According to r2SCAN on r2SCAN+rVV10 geometries, the adsorbed product of the step O-SiMe3* + O3 → O-SiMe2(CH2-OOOH)* (earlier: SiMe3(NMe2) binds at O-H and loses NMe2 as HNMe2) on (101) surface of α-cristobalite SiO$_2$ with a single-silanol density of 4.9 nm⁻² (coverage 0.61 × 10¹⁴ cm⁻²) (remark: the product may have lower forms) has a ΔE$_{vac}$ relative to the adsorbate-free surface of -0.19 eV. At the transition-state theory on r2SCAN+rVV10 level, the reaction Si-C + H2 → Si-H + H-C of one molecule with one Si-C bond in H-free amorphous silicon oxycarbide with 9 at.% C (Si$_{42}$C$_{10}$O$_{64}$ model) (for cleavage of one typical Si–C bond of length 1.89 Å, Si center bound to 2 O and 2 C, departing C bound to 4 Si, angles at C of 84°, 103° and 112° to the bond) (remark: not checked against measurements; the glass is a bond-switching model; other bonds change too; no tunnelling or back reaction) shows a log10 of the pre-exponential factor in s⁻¹ at 900 °C, including the zero-point contribution of 11.4. At the HSE06 level, 3.12 cat.% Sn-doped tetragonal ZrO$_2$ (P42/nmc) with 3.12% uncompensated O vacancies per O site (zero pressure, one Zr$_{31}$SnO$_{62}$ SQS) (remark: not checked against measurements) shows a mean electronic dielectric constant of 5.03. According to PBEsol, a large monolayer island on the (0001) surface of Ru [P63/mmc] (unreconstructed, Wulff shape at 0 K from the close-packed steps (A and B in turn) and the open step along [1-100]) (remark: the same calculation in r2SCAN+rVV10 missed its lab check; not converged with the slab's thickness or the k-mesh) has an island aspect ratio (maximum width/minimum width) of 1.14, a share of the island's perimeter (taken by the close-packed steps (A and B in turn)) of 96 % and an open [1-100] step share of the island perimeter of 4 %.